Hf2Zr4Pb3C4 in P-6m2 by r2SCAN → net magnetic moment 0.00 μB per atom
Hf4InPb2N2 in P6_3/mmc by r2SCAN → net magnetic moment 0.00 μB per atom
NbNiAl in F-43m by r2SCAN → net magnetic moment 0.00 μB per atom
Ba6Ta5O18 in R-3m by r2SCAN → net magnetic moment 0.00 μB per atom
CsK5Mg6F18 in P4/mmm by r²SCAN+rVV10 → net magnetic moment 0.00 μB per atom
Ti2RuIr in P4/mmm by r2SCAN → net magnetic moment 0.00 μB per atom
Co2IrPt in Pmma by r2SCAN → net magnetic moment 1.29 μB per atom
TaSbO4 in C2/c by r2SCAN → net magnetic moment 0.00 μB per atom
CaZr4O9 in C2/m by r2SCAN → net magnetic moment 0.00 μB per atom
YAl2N3 in Cmc2_1 by r2SCAN → net magnetic moment 0.00 μB per atom
Ba2SrMoO6 in P2_1/c by r2SCAN → net magnetic moment 0.00 μB per atom
Cd3As2O6 in C2/m by r²SCANh → net magnetic moment 0.00 μB per atom
Ba2AuAs in Fm-3m by r2SCAN → net magnetic moment 0.00 μB per atom
CsRbLaPd5As2 in Cmcm by r2SCAN → net magnetic moment 0.00 μB per atom
HgAl2F6 in Fd-3m by r2SCAN → net magnetic moment 0.00 μB per atom
NaLi3Mo6Se8 in R-3 by r2SCAN → net magnetic moment 0.00 μB per atom
NiGaGe in R-3m by r2SCAN → net magnetic moment 0.00 μB per atom
cubic copper nitride by HSE06 → net magnetic moment 0.00 μB per atom
CoCuZn2Sb2 in I-42d by r²SCAN+rVV10 → net magnetic moment 0.00 μB per atom
PrCuS2 in P21/c by r²SCAN+rVV10 (remark: 4f moments left out) → net magnetic moment 0.00 μB per atom
SrNiO2 in C2/c by r2SCAN → net magnetic moment 0.00 μB per atom
BaCuP in Pnma by r2SCAN → net magnetic moment 0.00 μB per atom
Mg23SnMo8N32 in Cm by r²SCANh → net magnetic moment 0.00 μB per atom
Li2HfO3 in Immm by r2SCAN → net magnetic moment 0.00 μB per atom
BaPd3Al2 in P6/mmm by r2SCAN → net magnetic moment 0.00 μB per atom
LiBa2AlO4 in P2_1 by r2SCAN → net magnetic moment 0.00 μB per atom
Co4IrPt4 in C2/m by r2SCAN → net magnetic moment 1.16 μB per atom
PbBi2CdMn4Al2O16 in Pm by r²SCAN+rVV10 → net magnetic moment 0.00 μB per atom
Ti6CO2 in P-31m by r2SCAN → net magnetic moment 0.00 μB per atom
Ti2FeCo3GaGe in P4/nmm by r2SCAN (remark: the magnetic order is undecided) → net magnetic moment 0.00 μB per atom
Mg2Zn2(NH2)3F5 in P1 by HSE06 → net magnetic moment 0.00 μB per atom
Mg3Si2S6 in P-31c by HSE06 → net magnetic moment 0.00 μB per atom